Compound  System  Theory  Remark  C_Q(¹⁷O) [MHz]  Electric field gradient asymmetry parameter
amorphous InGaZnO4 of low density (5.53 g/cm³)  O atom (bonded to 1 Ga and 2 Zn; 2.51 Å from the defect) at an O vacancy (charge +2; the missing O was bonded to 1 In, 1 Ga and 1 Zn; nearest metals Ga at 1.8 Å, Zn at 1.8 Å, In at 2.2 Å, Zn at 2.8 Å and Zn at 3.3 Å)  r2SCAN  such values missed their lab check; a learned potential made the glass  5.49  0.38